Compound, Space group, Case, Method, Remark, Result
the gas-phase reaction Al(CH3CH(CH2)CH3)2Cl → Al(CH3CH(CH2)CH3)Cl + CH3CH(CH2)CH3, -, -, a collision-limit estimate on r²SCAN-D4//PBE0-D3(BJ) with Lindemann falloff, not checked against measurements, log10 of the upper limit to the rate constant in s⁻¹ at 300 °C in 100 Pa of N₂ -6.8
4H-carborundum, "P6₃mc, hexagonal", "silicon-on-carbon antisite neighboring a vacant carbon site, 4H polytype, charge +2, on the C site with 4 Si at 1.89 Å", r2SCAN, leaves out electrons in basins with no nucleus, Bader effective charge of an individual C atom at a distance of 2.8 Å from the defect center -2.73 e; Bader effective charge of an individual Si atom at a distance of 3.2 Å from the defect center 2.11 e; average Bader charge of 2 C atoms 3.4 Å from the defect center -2.71 e; Bader effective charge of an individual Si atom at a distance of 3.5 Å from the defect center 2.44 e; average Bader charge of 2 C atoms 4.0 Å from the defect center -2.71 e; Bader effective charge of an individual C atom at a distance of 4.5 Å from the defect center -2.69 e
gaseous CuH⁻, -, "doublet, anion of: copper monohydride", ωB97X-D3(BJ), -, zero-point vibrational energy (ZPVE) 0.092 eV; harmonic wavenumber (ωe) 1488 cm^-1
HfCp(NMe2)3 adsorbed on bare Ir(111), -, "coverage 0.98 per nm², intact", r²SCAN+rVV10, this method missed its lab check, adsorbate binding energy Eb (more negative = stronger binding) -3.20 eV
amorphous Al₂O₃ with a surface fluorine density of 7.2 nm⁻², -, "F atom (bonded to Mo, and to Al of the surface) of intact adsorbed MoF6, coverage 0.90 per nm²", HSE06 ΔSCF on r²SCAN+rVV10 geometries, "not checked against measurements; one small patch, and a learned potential made the glass; the surface is metastable, as it has a lower form; at best metastable, as a reacted form is lower; less sure, as electrons probably drifted into a level that the hole pulls down", ΔBE(F 1s) vs. F bonded to Mo in MoF₆(g) 0.70 eV
cleavage of the Si–Si bond in the Si cluster model SiH(SiH₃)(OH)-SiH₃ by HF in water, -, "3 further explicit waters, etchant at 1 mol/L, associative path", ωB97M-V/SMD//B3LYP-D4, this method missed its lab check, electronic complexation energy (reactant complex minus separated reactants) -31.6 kJ/mol; electronic energy of the first transition state (Si–F bond formation with 2 hydrogen transfers) with respect to the isolated reactants 1.9 kJ/mol; electronic energy of INT (adduct) relative to infinitely separated reactants -1.6 kJ/mol; electronic energy of the second transition state relative to the separated reactants (Si-Si breaks and 2 H transfers) 33.7 kJ/mol; electronic energy of the post-reactive complex measured from the reactants at infinite separation -140.5 kJ/mol
amorphous In-Zn-O with In:Zn = 1:5, -, "O atom (bonded to 4 Zn; 3.15 Å from the defect) at interstitial H (charge +1; as a hydroxyl; nearest metals Zn at 2.4 Å, Zn at 2.4 Å, Zn at 2.4 Å, Zn at 2.5 Å and Zn at 2.5 Å)", r2SCAN, "not checked against measurements; a learned potential made the glass; without the cell's charged background, about 0.2 eV higher per unit of positive charge; with the core hole its sign may differ", "O 1s binding energy shift in the initial-state approximation, relative to the O mean in the pristine film 0.22 eV; change in the atom's initial-state O 1s binding energy on introducing the defect -0.03 eV"
bare monoclinic-phase HfO₂ (001) substrate, -, "surface Hf atom (bonded to 4 O, and to F of the adsorbate; 0.8 Å below the adsorbate-free surface's top heavy atom) beside reacted HF (split into F (on Hf) and H (on O)), coverage 0.95 per nm²", PBEsol ΔSCF on r²SCAN+rVV10 geometries, "its lab check passed, but had no case like this; the surface is metastable, as it has a lower form; its calibration, in a metal, may not carry over; other products may be lower; less sure for a transition metal in a compound", "Hf 4f7/2 binding energy (referenced to the vacuum level of the adsorbate-free surface, calibrated to one measured line) 21.78 eV"
amorphous 2:1:1 indium-gallium-zinc oxide, -, "In atom (bonded to 5 O; to 6 O without the defect; 2.39 Å from the defect) at an O vacancy (charge 0; the missing O was bonded to 2 In, 1 Ga and 1 Zn; nearest metals Zn at 1.4 Å, In at 2.3 Å, In at 2.4 Å, Ga at 2.4 Å and Zn at 3.5 Å)", HSE06 on r²SCAN geometries, "such values missed their lab check, which had only other elements; a learned potential made the glass; it may ionize in a larger cell", ¹¹⁵In nuclear quadrupole coupling constant (C_Q) 160 MHz
Hf(NH₂) + F channel of gas-phase HfF(NH₂) dissociation, -, -, ωB97M-V//ωB97X-D3(BJ), not checked against measurements; the spin-orbit correction may lower a closed shell slightly too much, bond dissociation energy at 0 K 6.84 eV
gaseous TiF3, -, name: titanium trifluoride, ωB97X-D3(BJ), -, "harmonic vibrational wavenumber (mode 1 of 6, in increasing order) 111 cm^-1; harmonic vibrational wavenumber (mode 2 of 6, in increasing order) 175 cm^-1; harmonic vibrational wavenumber (mode 3 of 6, in increasing order) 178 cm^-1; harmonic vibrational wavenumber (mode 4 of 6, in increasing order) 659 cm^-1; harmonic vibrational wavenumber (mode 5 of 6, in increasing order) 760 cm^-1; harmonic vibrational wavenumber (mode 6 of 6, in increasing order) 761 cm^-1"
amorphous InGaZnO₄ quenched at 270 K/ps, -, "O atom (bonded to 2 In and 2 Ga; to 1 In and 2 Ga without the defect; 3.32 Å from the defect) at interstitial H (charge -1; as a hydroxyl; nearest metals Ga at 2.6 Å, Zn at 2.6 Å, Ga at 2.7 Å, Zn at 2.7 Å and In at 3.0 Å)", r2SCAN, "such values missed their lab check; a learned potential made the glass; it may ionize in a larger cell; metals trap two of the electrons, and in HSE06 such forms are almost never as stable as charge +1; includes a lasting rearrangement of the glass", ¹⁷O C_Q 2.32 MHz; quadrupolar asymmetry parameter ηQ 0.20
amorphous Si₃N₄ with surface densities of 4.3 NH₂ and 4.3 NH per nm², -, "reaction [C5H9O2]* + MoCl5 → Cl* + [C5H9O2]MoCl4 at a full inhibitor layer of pivalic acid (bound by tBuCOOH + NH2* → C5H9O2* + NH3; 3.4 per nm²), 1.16 nm² cell, gas at 10 Pa", transition-state theory on rev-vdW-DF2//r²SCAN+rVV10, "not checked against measurements; from a constrained structure, not a true saddle; its edge-sharing tetrahedra may be unusually reactive; one patch of a glass that a learned potential made; the final products' energy is unknown; the slab has a lower form; with estimated vibrations", "log10 of the net rate per site in s⁻¹ at 250 °C, ignoring competing reactions -52.1; log10 of the net rate per site in s⁻¹ at 400 °C, ignoring competing reactions -40.9; log10 of the net rate per site in s⁻¹ at 550 °C, ignoring competing reactions -33.8"
amorphous 5:1:3 indium-gallium-zinc oxide, -, "O atom (neighbours Ga at 1.86 Å (which has 4 O), In at 2.10 Å (5 O), In at 2.27 Å (6 O); 2.73 Å from the defect) at an O vacancy (charge +2; the missing O was bonded to 1 In, 1 Ga and 2 Zn; nearest metals Zn at 2.0 Å, Zn at 2.3 Å, In at 2.6 Å, Ga at 2.9 Å and Ga at 3.2 Å), 1 eV broadening, energy scale calibrated to ZnO's measured peak", LAK with a full core hole on r²SCAN geometries, such values missed their lab check; a learned potential made the glass; includes a lasting rearrangement of the glass, onset energy of the oxygen K-edge NEXAFS spectrum at the 0.25 Mb level 531.45 eV; O K-edge XAS centroid (528–548 eV) 538.13 eV; O K-edge NEXAFS peak position (1st of 4) 533.4 eV; O K-edge NEXAFS peak energy (2nd peak out of 4) 537.1 eV; O K-edge XANES peak position (peak 3 of 4) 539.3 eV; O K-edge NEXAFS peak position (4th of 4) 545.9 eV
*CH₃C(O)CHC(CH₂)O → *CH₂C(O)CHC(CH₂)O + *H over Mo(111), -, -, optB88-vdW//rev-vdW-DF2, not checked against measurements, "surface reaction energy ΔE, each adsorbate in its own cell -0.30 eV"
amorphous In-Ga-O with In:Ga = 1:2, -, "O atom (neighbours Ga at 1.86 Å (which has 4 O), Ga at 1.96 Å (5 O), Ga at 2.17 Å (5 O), In at 2.28 Å (7 O)), defect-free, quenched sample 1", LAK ΔSCF on r²SCAN geometries, not checked against measurements; a learned potential made the glass, O 1s BE shift vs. mean O BE of the defect-free film 0.12 eV
Ruddlesden-Popper Sr₂TiO₄ with 2 Sr replaced by Pb per 4 formula units, -, "lowest arrangement found, stress-free, space group P-1", r²SCAN+rVV10, not checked against measurements, average length of the bonds to strontium 2.662 Å; shortest Sr bond length 2.465 Å; ECoN(Sr) 8.6; Δr_max(Sr) from the ideal site 0.07 Å; average length of the bonds to lead 2.527 Å; shortest Pb bond length 2.363 Å
aqueous etch step in which acetic acid breaks the Hf-O bond of the HfO₂ model cluster Hf(OH)₃-OHf(OH)₃, -, "3 further explicit waters, etchant at 1 mol/L, a path on which the metal first binds the new group", ωB97M-V/C-PCM//B3LYP-D4, "this method missed its lab check; in ωB97M-V/SMD it lies below a neighboring minimum, so is no barrier from that side; includes the metal's uptake of water; the metal may hold too few waters; forms with a further bridge, which can be much lower, were left out", ΔG(separated reactants → TS2) at 25 °C (H transfer) -142.5 kJ/mol
TMS-functionalized α-cristobalite SiO₂(101) with 2.4 O-TMS and 2.4 OH per nm², -, "C atom (bonded to H, O and 2 C) of intact adsorbed AlMe2(OiPr), coverage 0.61 per nm²", r²SCAN ΔSCF on r²SCAN+rVV10 geometries, not checked against measurements; one of several forms of this termination, "chemical shift of the C 1s binding energy against C with H, O and 2 C neighbours in a free dimethylaluminium isopropoxide (DMAI) molecule -1.52 eV; initial-state part of the C 1s shift (relative to C bonded to H, O and 2 C in gaseous AlMe2(OiPr)) -0.72 eV; final-state (screening) part of the C 1s shift (relative to C bonded to H, O and 2 C in gaseous AlMe2(OiPr)) -0.80 eV"
rutile TiO₂ with 1 Ti replaced by Mg and 1 oxygen vacancy in a supercell of 8 formula units, -, "lowest arrangement found, (110) film clamped to the lattice of MoO2, space group P1, the ideal rutile cell's axes a ≤ b", LDA, not checked against measurements; for one orientation of the dopants; undoped rutile TiO2 comes out much too soft; includes local shifts around the defects, mean polar displacement Δ_Ti along a 0.023 Å; average polar displacement of Ti along b 0.020 Å; polar displacement parallel to c averaged over titanium sites 0.073 Å
Al/Sc-terminated Al₃Sc(111) with one Al atom 4.9 Å below the surface replaced by Ga, -, -, r²SCAN+rVV10 on rescaled rev-vdW-DF2 geometries, the same calculation in rev-vdW-DF2 missed its lab check on pure metals, substitution energy E_sub with GaH₃ gas minus 3/2 H₂ as the Ga reservoir and solid Al as the Al reservoir -1.67 eV
bare tungsten(110), -, "reaction HfCl4 → HfCl3* + Cl* at a full inhibitor layer of hexanethiol (bound by HexSH → C6H13S* + ½ H2; 6.1 per nm²), 1.48 nm² cell", r²SCAN+rVV10, "not checked against measurements; the inhibitors move aside, over an unknown barrier", ΔE_rxn (separated reactants → adsorbed products) 1.03 eV
tetra-auricupride (CuAu), -, r2SCAN structure, LAK, the lattice has imaginary phonons at 295 K in one or more functionals, average carrier speed at the Fermi level 12.9 ×10⁵ m/s
wet-etch step in which aqueous F⁻ breaks the Ge-O bond of the GeO₂ cluster model Ge(OH)₂F-OGe(OH)₃, -, "3 further explicit waters, etchant at 1 mol/L, associative path", PBE0-D3(BJ)/SMD//B3LYP-D4, this method missed its lab check, "ΔG‡(25 °C, largest rise from reactants or any earlier minimum) 53.7 kJ/mol; log10 of the Eyring rate constant per bond (s⁻¹) at 25 °C and 1 M etchant 3.4"
β-gallium sesquioxide, -, "nitrogen at the oxygen position neighboring nitrogen at the oxygen position, charge +1, spin 1/2, on the O site with 3 Ga at a mean 1.87 Å and the O site with 3 Ga at a mean 1.87 Å, about C2h symmetry, nucleus: Ga with 6 O at 1.91 to 2.12 Å, 4.35 Å from the atom with the most spin, mean of 4 alike", PBEsol on HSE06 geometries, this charge is never the stable one; the isotropic part lacks core polarization, A_iso(⁶⁹Ga) -3.46 MHz; Ga-69 dipolar hyperfine constant A_dip (A∥ = A_iso + 2A_dip) 0.17 MHz
interstitial O in amorphous Ga-Zn oxide (Ga:Zn = 1:5), -, "at a site where it rests at charge 0 as a peroxide ion, with O bonded to Ga at 1.93 Å, Zn at 2.03 Å, Zn at 2.18 Å, and O bonded to Zn at 2.07 Å, Ga at 2.25 Å", HSE06, "a learned potential made the glass; not checked against measurements, and a related check on crystals missed; the RPA puts such levels lower in energy; one site in one model", (0/-2) defect level below the bottom of the conduction band 1.23 eV
a Si dangling bond (backed by three Si) near the interface of Hf0.5Zr0.5O2/SiO2 on Si(001), -, "0.7 Å into the Si from interface 4, the lower (001) face of Si against SiO2", TASK, one site in one model; the same calculation in HSE06 failed its lab check, effective U for charge state 0 0.96 eV
hydrogenated amorphous silicon carbide (SiC:H) with 42% H (modelled as Si40C44H60), -, "reaction Si-H + HF → Si-F + H2 of one molecule with one Si-H bond, at one 1.5 Å bond picked for a low product, with the attacked Si bonded to 1 H and 3 C, and the leaving H to 1 Si", r²SCAN on r²SCAN+rVV10 geometries, not checked against measurements; the glass is a bond-switching model, reactant complex energy with respect to the isolated molecule and the empty glass -0.31 eV
"AlN in the flat-layer P6_3/mmc-type hexagonal structure (planarity imposed), 16.7% of cation sites occupied by Y", -, "clamped to the wurtzite phase's (0001) plane at -2% biaxial strain, one quasi-random Al40Y8N48 cell", HSE06 on r²SCAN+rVV10 geometries, not checked against measurements, "valence band maximum relative to that of the wurtzite film, aligned at the anions 0.82 eV; conduction-band edge referenced to that of the wurtzite film, with anion-site alignment -0.09 eV"
titanium(IV) carbide, "Fm3̄m, cubic", "gold at the titanium position, rich limits set by the pure elements or spontaneous vacancies, ignoring other compounds", r2SCAN, not checked against measurements, "Au impurity formation energy in the Ti-rich limit, referenced to bulk Au 5.93 eV; Au impurity formation energy in the C-rich limit, referenced to bulk Au 5.13 eV"
polar dissociation of an isolated TiF₂Cl molecule to TiFCl⁺ and F⁻ by electron impact, -, -, CCSD(T)//ωB97X-D3(BJ), not checked against measurements, thermochemical reaction threshold ΔE(0 K) 11.01 eV
F-terminated MgO(111) (initial bridging fluorine coverage 13.1 nm⁻²) with 2.2 O per nm² exchanged for 2 F each, -, "reaction O(surface) + F2(g) → 2 F(surface) + 1/2 O2(g), 0.92 nm² cell", RPBE//r²SCAN+rVV10, "not checked against measurements; a rebuilt layer, which a real surface needn't reach", mean reaction energy between zero coverage and this coverage -4.16 eV